Calculated properties

monoclinic HfO2 in P21/c, interstitial W, net spin 0 μB at charge 0 and 1 μB at charge -1 | HISS (remark: the spin is unsure; a lower electronic state was found; such barriers missed their lab check, and real ones can be far lower) | classical electron capture barrier at charge 0 from the configuration coordinate diagram 0.18 eV
oxygen vacancy with incorporated hydrogen near the interface between amorphous Al₂O₃ and the amorphous InGaZnO₄ beneath it, 2.5 Å into the amorphous InGaZnO4 from interface 2 | r2SCAN (remark: one site in one model; the defect moves or rebonds away from this site; a lower state of another sort isn't counted; a lower structure may be missing; the passivant doesn't stay bonded at the defect; includes a wider rearrangement of the stack; not checked against measurements) | ΔE of the passivation reaction with H₂ molecules as reference, EF = midgap of a-InGaZnO₄ (ΔE < 0 exothermic) -1.09 eV
cubic CaF₂ in Fm-3m, #225, defect pair of the fluorine vacancy and a sodium substitutional on calcium, charge 0, atom: Ca with 7 F at 2.27 to 2.33 Å, 2.5 Å from the defect | HSE06 ΔSCF on r²SCAN geometries (remark: such values missed their lab check, which had only other elements) | Ca 2p binding energy shift with respect to the pristine bulk 0.00 eV
In₂O₃ with an amorphous structure, one He atom, at one cell's lowest site, centred 2.18 Å from the nearest atom of the undisturbed glass, closest contact He to O 2.28 Å | r²SCAN+rVV10 (remark: not checked against measurements; a learned potential made the glass) | dissolution energy (referenced to the free gas, negative if favorable) 0.48 eV | E_sol(with ZPE) − E_sol(without ZPE) 0.07 eV
reaction Al(N(CH3)2)2I* → Al(N(CH3)2)I* + N(CH3)2* on Al-terminated D023-ZrAl3(110) | optB88-vdW//rev-vdW-DF2 (remark: the same calculation in rev-vdW-DF2 missed its lab check) | activation energy from the adsorbed reactant 0.67 eV | transition-state energy relative to the gas-phase reactant -2.44 eV
amorphous In-Ga-Zn oxide (In:Ga:Zn = 5:1:6), In atom (with a share of the trapped electrons; neighbours O at 2.15, 2.17, 2.18, 2.22 and 2.29 Å; nearest metal In at 2.94 Å; 1.89 Å from the defect) at an O vacancy with one H 2.5 Å away (charge -1; as H on metal; the missing O was bonded to 2 In and 2 Zn; the metals nearest to the vacant site are In at 1.6 Å, In at 1.9 Å, In at 2.5 Å, Zn at 2.5 Å and Zn at 2.8 Å) | LAK ΔSCF on r²SCAN geometries (remark: not checked against measurements; a learned potential made the glass; it may ionize in a larger cell; metals trap two of the electrons, and in HSE06 such forms are almost never as stable as charge +1; includes a lasting rearrangement of the glass; without the cell's charged background, about 0.2 eV higher per unit of positive charge) | indium 3d core-level binding energy minus its mean value in the film without defects -0.57 eV
wurtzite GaN in P63mc, interstitial Al, charge +1, no free-carrier scattering, 1e20 defects/cm³ | HSE06 (partly with r²SCAN force constants) + T-matrix and Boltzmann transport (remark: the same calculation in r2SCAN missed its lab check on dopants that give free carriers; the defect's scattering is probably a little low; rough, as an atom is too loosely held to be harmonic) | ⟨τph-def⁻¹⟩ at 1 THz 0.36 ns⁻¹ | ⟨τph-def⁻¹⟩ at 1.5 THz 11 ns⁻¹ | ⟨τph-def⁻¹⟩ at 2 THz 140 ns⁻¹ | ⟨τph-def⁻¹⟩ at 3 THz 16 ns⁻¹ | ⟨τph-def⁻¹⟩ at 4 THz 76 ns⁻¹ | ⟨τph-def⁻¹⟩ at 6 THz 100 ns⁻¹
Cu2O in Pn-3m, Na on Cu's site next to a vacancy of Cu, in its lowest form at each charge | r2SCAN (remark: not checked against measurements) | relaxation volume for q = -1, EF at the VBM -8.5 Å3 | charge-state -1 relaxation volume, Fermi level pinned to the conduction band edge -11.5 Å3 | minimum dE_f/dε over defect orientations for biaxial tensile strain in the (001) plane, q = -1, EF at the VBM -2 meV/% | largest (most positive) strain derivative of the formation energy among defect orientations, (001) biaxial tension, charge state -1, Fermi level at the valence band maximum 56 meV/% | strain sensitivity of the defect formation energy under [110] uniaxial tensile stress, signed minimum over orientations (q = -1, Fermi level at VBM) -11 meV/% | upper limit over orientations of the formation energy vs. tensile strain slope, uniaxial stress along [110], charge -1, Fermi energy at the valence band edge 34 meV/%
cubic Rh in Fm-3m, #225, (311) surface, 16.0 Å slab, relaxed in the 1×1 cell, cut between atomic planes 1.15 Å apart, for the outermost Rh atom | r2SCAN (remark: r2SCAN probably overstates the clean faces' magnetism) | outward displacement from the ideal bulk position -0.15 Å | in-plane displacement from the bulk position 0.03 Å | Bader charge -0.04 e | nearest-neighbour Rh-Rh distance 2.586 Å
the reaction MoOF4* → MoF4* + O* on Mo(110) precovered with 10.7 CO per nm², 1.12 nm² cell | harmonic transition-state theory on r²SCAN+rVV10//rev-vdW-DF2 (remark: the same calculation in rev-vdW-DF2 missed its lab check on clean surfaces' barriers; the barrier may be far too high, as the path may not begin at the reactant's lowest pose; the saddle has no imaginary mode on a rigid slab; any barrier to entering the layer is left out; may be too fast, as any rise to the separated fragments isn't counted) | base-10 logarithm of the reaction probability per incident gas molecule at 300 °C, if not blocked by the layer 0.0
Si, defect pair of platinum at a substitutional site and aluminum at a substitutional site, net spin 0 μB at charge +1 and 1 μB at charge 0 | r2SCAN (remark: such energies were too low in their lab check) | vertical transition energy for radiative electron capture, initial charge state +1 0.49 eV | vertical defect-to-conduction-band transition energy, initial charge 0 0.67 eV | vertical photoluminescence energy for hole capture at charge 0 0.10 eV | vertical absorption energy for exciting a valence band electron to the defect at charge +1 0.28 eV
zinc-blende GaAs in F-43m, Si on As's site next to interstitial Li, charge 0, C3v symmetry, local vibrational mode: the highest of 4, shared by the defect's Si and Li | r2SCAN | harm. freq. 451 1/cm | harmonic wavenumber for a supercell of 64 lattice sites with single-k-point sampling 458 1/cm | harmonic vibrational wavenumber after ⁷Li → ⁶Li substitution of the defect Li atom 466 1/cm | harmonic vibrational frequency with silicon-30 substituted for the defect's silicon-28 atom 443 1/cm
S/W(110) with 10.6 S atoms nm⁻² adsorbed on the originally clean surface, reaction S(g) → S(surface), 0.85 nm² cell | RPBE//r²SCAN+rVV10 (remark: r2SCAN+rVV10 missed its lab check) | mean energy of reaction for building up this coverage from zero -4.94 eV
α-cristobalite SiO2(101) with 4.9 single silanols per nm², reaction O-H* + O-Mg(C5H5)* → (O)2Mg* + CpH (later ligand exchange; following O-H* + MgCp2 → O-Mg(C5H5)* + CpH; the grafted Mg is bonded to one O and one OH of the surface), 1.63 nm² cell | HSE06-D3(BJ)//r²SCAN+rVV10 with a ωB97M-V cluster correction (remark: r2SCAN+rVV10 missed its lab check on barriers; a lower path may exist; may be largely strain) | Ea 0.43 eV | back-reaction barrier from the surface-bound products 0.62 eV | overall activation energy (maximum energy increase from any state to any later state, including desorption) 0.93 eV
Al(CH₃CH(CH₂)CH₃)2* + CuI* → Al(CH₃CH(CH₂)CH₃)2I* + Cu* on Al/Cu-terminated η2-CuAl(001), axes b < c < a | r²SCAN+rVV10//rev-vdW-DF2 (remark: the same calculation in rev-vdW-DF2 missed its lab check) | reaction barrier referenced to the separately adsorbed reactants 0.75 eV
Cl grain-boundary diffusion in the (11-21)[1-100] symmetric tilt GB of HCP Ru | r2SCAN (remark: this method missed its lab check) | activation energy for diffusion along [1-100] (including any defect formation energy) 2.91 eV | activation energy for diffusion along [11-2-6] (including any defect formation energy) 3.06 eV | minimum activation energy over directions, referenced to bulk diffusion -1.09 eV | activation energy in the easiest direction minus the bulk value, plus the segregation energy -2.22 eV
gaseous MoO2Cl(NEt2), name: chloro(diethylamido)dioxomolybdenum | binary-encounter-Bethe (BEB) theory on G0W0 levels//ωB97X-D3(BJ) (remark: not checked against measurements) | maximum total electron-impact ionization cross section 24.2 Å² | electron impact energy at maximum σ_ion 80 eV
zinc-blende GaP in F-43m, interstitial H, charge +1, C3v symmetry, local vibrational mode: the 4th highest of 4, mostly of atoms other than the defect's H, in a phonon gap | r2SCAN (remark: its lab check passed, but had no case like this) | harm. freq. 287 1/cm
HfO2/SiO2 on Si0.75Ge0.25(001) strained to Si, added O atom (bonded to 1 Si at 1.59 Å and 1 Ge at 1.87 Å with an angle of 123°; 0.3 Å into the Si0.75Ge0.25 from the Si0.75Ge0.25/SiO2 interface at the channel's upper face) at a Si dangling bond (backed by one Ge, one O and one Si) with added O (charge +1; 0.2 Å into the Si0.75Ge0.25 from the Si0.75Ge0.25/SiO2 interface at the channel's upper face) in a stack | HSE06 ΔSCF (remark: atoms' shifts narrowly missed their lab check; one small model of the interface; the alloy is an ordered stand-in; the defect has rebonded away from its first site; includes this model's interface dipole) | ΔBE of O 1s (reference: mean line inside the a-SiO₂ on top of the channel, defect absent) -1.21 eV
gaseous Co(iPr-amd), name: (N,N'-diisopropylacetamidinato)cobalt | G0W0@ωB97X-D3(BJ)//ωB97X-D3(BJ) (remark: not checked against measurements) | binding energy of occupied level 7, counted from the highest, with levels of like energy grouped 7.9 eV | binding energy of occupied level 8, counted from the highest, with levels of like energy grouped 8.1 eV | binding energy of occupied level 9, counted from the highest, with levels of like energy grouped 9.2 eV | binding energy of occupied level 10, counted from the highest, with levels of like energy grouped 9.7 eV | binding energy of occupied level 11, counted from the highest, with levels of like energy grouped 9.9 eV | binding energy of occupied level 12, counted from the highest, with levels of like energy grouped 10.1 eV
an O vacancy with added H near the interface of SiO2 on the polar faces of GaN, 1.4 Å into the amorphous SiO2 from interface 2, the N face, (000-1), of GaN against SiO2 | HSE06 (remark: one site in one model; a metastable level; the passivant doesn't stay bonded at the defect; a nearby site is lower; a lower state of another sort isn't counted; includes a wider rearrangement of the stack; this method missed its lab check) | defect transition level (+3/+2) above EV of GaN 2.65 eV
sublimation Ga2(tBu)4(CH5N2)2(s) → Ga2(tBu)4(CH5N2)2(g) (CH5N2 has SMILES C[N-]N), molecular crystal, space group P21/c, 2 formula units per primitive cell, hypothetical packing copied from the Al analogue, an ordered model of a disordered crystal | rev-vdW-DF2 (remark: this method missed its lab check on differences between like compounds; this functional's sublimation energies depend on the pseudopotentials) | static-lattice sublimation energy 131.0 kJ/mol | ΔH_subl at T = 298 K 128.6 kJ/mol | negative of the intermolecular contribution to the lattice energy (−U_inter) 138.5 kJ/mol | monomer relaxation energy E(optimized) − E(crystal geometry) -7.5 kJ/mol
interstitial O in amorphous Ga-Zn oxide (Ga:Zn = 1:1), mean over sites, Fermi level at the conduction band minimum, against ½O2 | HSE06 (relaxed in HSE06) (remark: a learned potential made the glass; not checked against measurements, and a related check on crystals missed) | formation energy of the defect in the 0 charge state 1.00 eV | formation energy of the defect in the -1 charge state -0.11 eV | formation energy of the defect in the -2 charge state -1.89 eV
gas-phase ion-pair formation e⁻ + WCl4(OiPr)2 → WCl4(OiPr)⁻ + OiPr⁺ (rearranged) + e⁻ | PBE0-D3(BJ)//ωB97X-D3(BJ) (remark: not checked against measurements) | thermochemical reaction threshold ΔE(0 K) 5.89 eV
amorphous In-Zn oxide (In:Zn = 1:1), O atom (bonded to 2 In and 2 Zn; 2.91 Å from the defect) at an O vacancy holding one H (charge +1; as H on metal; the missing O was bonded to 3 In and 1 Zn; nearest metals Zn at 1.8 Å, In at 2.2 Å, In at 2.3 Å, In at 2.8 Å and In at 2.9 Å) | r2SCAN (remark: not checked against measurements; a learned potential made the glass; without the cell's charged background, about 0.2 eV higher per unit of positive charge; with the core hole its sign may differ) | initial-state ΔBE(O 1s) vs. the O mean in the defect-free film 0.16 eV | O 1s BE shift (initial state only, same atom, defective minus pristine) 0.08 eV
gas-phase reaction Hf(CH3O)(MeCp)2(CH3) + HOSiH2OSiH2OH → Hf(OSiH2OSiH2OH)(MeCp)2(CH3) + CH3OH, path: proton relay through the neighboring OH; second reactant: a molecular model of a pair of neighbouring silanols; surface modeled: silica | ωB97M-V//ωB97X-D3(BJ) | Eckart tunnelling factor κ at 100 °C for the highest TS 1 | Eckart tunnelling factor κ at 200 °C for the highest TS 1 | Eckart tunnelling factor κ at 300 °C for the highest TS 1 | Eckart tunnelling factor κ at 400 °C for the highest TS 1
amorphous In-Ga-Zn oxide (In:Ga:Zn = 1:4:1), O atom (bonded to 1 In and 2 Ga at 1.92 to 2.04 Å), defect-free, quenched sample 6 | HSE06 on r²SCAN geometries (remark: such values missed their lab check; a learned potential made the glass) | electric quadrupole coupling constant C_Q of the O-17 nucleus 4.43 MHz
diamond(001)-2×1, otherwise covered with H, reaction C2H2(g) → C2H2* (addition to dangling bonds; one C atom bonds to each site) at the two atoms of one dimer (bare C and bare C), 1.01 nm² cell | ωB97M-V//r²SCAN+rVV10 (remark: not checked against measurements) | E_ads before reaction (negative = bound) -0.25 eV | overall reaction energy, from the separated reactants to the product -3.81 eV
S/Ag(111) with 3.5 S atoms nm⁻² adsorbed on the originally clean surface, removal of one surface atom as Ag(g), 0.86 nm² cell | RPBE//r²SCAN+rVV10 (remark: not checked against measurements; an upper bound) | lowest removal energy found among the sites, with any ligands supplied by the surface 2.08 eV
cyclo[C(CHCH₃)CHCHCHCH]* on Co/Si-terminated CoSi₂(110) | rev-vdW-DF2 (remark: this method missed its lab check) | adsorption energy ΔE_ads (exothermic negative) -2.22 eV | formation energy with CH₄(g) and H₂(g) as reference states 6.06 eV
amorphous Ga-Zn oxide (Ga:Zn = 2:1), Zn atom (bonded to 4 O; 3.07 Å from the defect) at interstitial H (charge -1; as a hydroxyl; nearest metals Ga at 2.4 Å, Zn at 2.5 Å, Zn at 3.1 Å, Ga at 3.1 Å and Zn at 3.2 Å) | LAK on r²SCAN geometries (remark: such values missed their lab check; a learned potential made the glass; it may ionize in a larger cell; metals trap two of the electrons; the sign means little, as η is near 1) | electric quadrupole interaction constant C_Q(⁶⁷Zn) 23.8 MHz
6-layer MoS₂ slab in AbA CaC AbA BcB CaC AbA registry, sites lettered from the bottom, anions in capitals | r²SCAN+rVV10 (remark: not checked against measurements) | electrostatic potential offset of layer 2 relative to layer 1 (averaged over each layer's atoms, layers labelled from the bottom) 61.4 mV | areal density of electrons transferred upward from layer 1 to layer 2 -1.80 ×10¹² cm⁻² | electrostatic potential offset of layer 3 relative to layer 2 (averaged over each layer's atoms, layers labelled from the bottom) -55.0 mV | areal density of electrons transferred upward from layer 2 to layer 3 1.78 ×10¹² cm⁻² | electrostatic potential offset of layer 4 relative to layer 3 (averaged over each layer's atoms, layers labelled from the bottom) -56.5 mV | areal density of electrons transferred upward from layer 3 to layer 4 1.77 ×10¹² cm⁻²